First-principles data

At the DFT (r2SCAN) level, a defect pair of the H interstitial and F on the O site in bixbyite Y₂O₃ (charge 0, C1 symmetry, local vibrational mode: the 3rd highest of 3) shows a harmonic frequency shift on replacing the defect's hydrogen with deuterium of -259.9 1/cm and a harmonic isotopic frequency ratio ω_H/ωD (D substituted for the H atom of the defect) of 1.366.

At the r2SCAN+rVV10//rev-vdW-DF2 level, AlH(Me-amd) adsorbed on Al-terminated Ni2Al3(10-11) (Me-amd: N,N'-dimethylacetamidinate) (remark: the same calculation in rev-vdW-DF2 missed its lab check) shows a ΔE_form (ref. Al(s), CH₄(g), NH₃(g), H₂(g)) of 2.15 eV.

At the PBE0-D3(BJ) on r2SCAN+rVV10 geometries level, the reaction Al-N + HCl → Al-Cl + H-N of one molecule with one Al-N bond in Al₃O₃N in the amorphous state (for cleavage of one typical Al–N bond of length 1.84 Å, Al center bound to 1 O and 3 N, departing N bound to 4 Al, angles at N of 102°, 107° and 118° to the bond) (remark: a learned potential made the glass) shows a calculated supercell bandgap at the Γ point prior to insertion of the molecule of 5.35 eV.

At the ωB97X-D3(BJ) level, gas-phase ligand exchange between Ta(CH₃)₃Cl₂ and GeH₄ to form TaH(CH₃)₃Cl and GeH₃Cl shows a reaction entropy ΔSr (298 K, 1 bar) of 21.6 J/(mol K) and a change in zero-point energy on reaction of 2.2 kJ mol⁻¹.

According to RPBE//rev-vdW-DF2, SiH₃CH₃ adsorbed on the Si-terminated Mo₃Si(110) surface precovered with 8.9 Si atoms/nm² (simulation cell of 1.35 nm² in the surface plane) (remark: the same calculation in rev-vdW-DF2 missed its lab check on clean surfaces; it binds differently on the clean surface) has an adsorption energy penalty vs. the clean surface (positive = weaker binding) of 0.92 eV.

According to rev-vdW-DF2, an ordered monolayer of the phosphonic acid C8H19O3P (R-PO(OH)2 → RPO3H* + ½ H2, R = octyl) on clean NiAl(110) (areal density 3.46 nm⁻², 2-molecule supercell) (remark: not checked against measurements) has an energy change per molecule on reaction of the gas with the uncoated surface (negative if energy is released) of -2.83 eV, an energy change per unit area on reaction of the gas with the uncoated surface (negative if energy is released) of -9.8 eV/nm² and a Φ_bare of 4.92 eV.

According to hybrid DFT (HSE06), a defect pair of Ti on the Al site and Li on the Al site in 2H-AlN (charge 0, spin 1/2, about Cs symmetry, nucleus: Ti with 4 N at 1.84 to 1.93 Å, part of the defect, 4.97 Å from the atom with the most spin) (remark: not checked against measurements) has an e²qQ/h of ⁴⁷Ti of -12.8 MHz and a ηQ of 0.11.

According to a collision-limit estimate on CCSD(T)//PBE0-D3(BJ) with Lindemann falloff, the gas-phase reaction CoF2 → CoF + F (remark: not checked against measurements; the program warned about an electronic state; a large T1 diagnostic) has an upper-limit log10 k (k in s⁻¹) at 300 °C with 100 Pa of N₂ as bath gas of -38.8.

At the hybrid DFT (HSE06) level, Be on Ga's site next to Zn on Ga's site in wurtzite GaN in P63mc (net spin 0 μB at charge 0 and 1 μB at charge -1) (remark: one charge is never the lowest (negative U)) shows a (0/-1) charge transition level above the VBM of 0.41 eV and a (0/-1) charge transition level below the CBM of 2.80 eV.

At the HSE06 ΔSCF on r2SCAN geometries level, an O atom (of a hydroxyl; neighbours In at 2.15 Å (which has 6 O), In at 2.36 Å (6 O), In at 2.47 Å (6 O); H at 0.972 Å; 0.97 Å from the defect) at interstitial H (charge -1; as a hydroxyl; nearest metals In at 2.7 Å, In at 2.9 Å, Ga at 3.1 Å, Ga at 3.2 Å and In at 3.2 Å) in amorphous In-Ga-Zn oxide (In:Ga:Zn = 1:2:1) (remark: a learned potential made the glass; metals trap two of the electrons, and in HSE06 such forms are almost never as stable as charge +1; includes a lasting rearrangement of the glass; without the cell's charged background, about 0.2 eV higher per unit of positive charge) shows an O 1s chemical shift in binding energy, referenced to the average of all O sites in the defect-free film of 1.07 eV.

According to DFT (r2SCAN), an In atom (bonded to 5 O; to 6 O without the defect; 2.51 Å from the defect) at an O vacancy (charge +2; the missing O was bonded to 2 In and 1 Ga; nearest metals In at 1.7 Å, Ga at 2.1 Å, In at 2.5 Å, Ga at 2.8 Å and Zn at 3.0 Å) in amorphous indium gallium zinc oxide with an atomic ratio of In:Ga:Zn = 2:3:1 (remark: not checked against measurements; a learned potential made the glass; includes a lasting rearrangement of the glass; without the cell's charged background, about 0.2 eV higher per unit of positive charge; with the core hole its sign may differ) has an In 1s BE shift (initial state only) vs. mean In BE of the defect-free film of 0.52 eV and a defect-induced initial-state shift in the In 1s binding energy of the same atom of 0.70 eV.

At the ωB97M-V/SMD//B3LYP-D4 level, the second transition state in the aqueous cleavage of the Si-N bond of Si(CH3)2(NH2)-NHSiH3 (a cluster model of SiCN) by HF with HCl (3 further explicit waters, etchant at 1 mol/L, its parts already together, associative path; at this point: H transfer) shows a WBI of the Si–N bond to the leaving group of 0.66, a charge of the central Si in Knizia's intrinsic atomic orbital scheme of 1.62 e and a charge of the departing N atom in the intrinsic atomic orbital basis of -1.06 e.

According to harmonic transition-state theory on rev-vdW-DF2, the reaction Ru(C6H6)(chd)* → Ru(cyclo[CH2CHCHCHCHCH])(C6H6)* + H* on Ru(10-11) (chd: 1,3-cyclohexadiene) (remark: this method missed its lab check on barriers; an adsorbate's ring lies on the surface, and has nearly left its metal) has a log₁₀(k_−1/s⁻¹), reverse step, per site with θ = 1 for each reacting adsorbate, T = 300 °C of -25.0.

At the BEEF-vdW on rev-vdW-DF2 geometries level, an ordered monolayer of the carboxylic acid C3H6O2 (R-COOH → RCOO* + ½ H2, R = ethyl) on bare Ta(110) substrate (remark: this kind of calculation missed its lab check; at one density or more, a carboxylate has bent over, and binds through its carbon too) shows a packing density with the lowest energy per molecule among 3.72, 4.35 and 5.21 of 3.72 molecules/nm².

At the ωB97M-V/SMD//B3LYP-D4 level, OH⁻-induced splitting of ScF₂(H₂O)-NHSc(OH)₂(H₂O) (ScN model cluster) at its Sc–N bond under aqueous conditions (hydrolysis in 1 M etchant with 3 extra explicit solvent waters) (remark: this method missed its lab check; the change with temperature is unreliable; the metal has fewer neighbors than in many solids, so may react far more easily than its film; the metal may hold too few waters; ωB97M-V's barriers on metals are below measured ones; forms with a further bridge, which can be much lower, were left out) shows a Gibbs free energy barrier at 80 °C (largest rise from the reactants or any preceding minimum) of 44.9 kJ mol⁻¹ and a log10 k (Eyring, per bond, k in s⁻¹, 80 °C, 1 M etchant) of 6.2.

At the r2SCAN+rVV10 level, a 2-atom Sb cluster on bare wurtzite ZnO(10-10) (lowest form found, unreacted with the surface) (remark: this method missed its lab check) shows a binding energy per atom relative to isolated adatoms (positive = bound) of 0.78 eV, an energy required to detach a single atom from the cluster onto the bare surface as an isolated adatom of 1.56 eV and an average binding energy per atom of the supported cluster, free-atom reference (positive = bound) of 2.59 eV.